K<sub>2</sub>UO<sub>4</sub> (Cmmm, orthorhombic) | SevenNet-l3i5 (machine-learned potential) | E<sub>form</sub> -2.6 eV per atom [lab value: K2UO4 (I4/mmm): formation enthalpy = -451.39 kcal/mol (298 K, solution-reaction calorimetry)]
Pb<sub>4</sub>GeSe<sub>2</sub>Te<sub>3</sub> (I4mm, tetragonal) | r²SCAN+rVV10 | hole eff. mass (directional harmonic avg.) 0.162 mₑ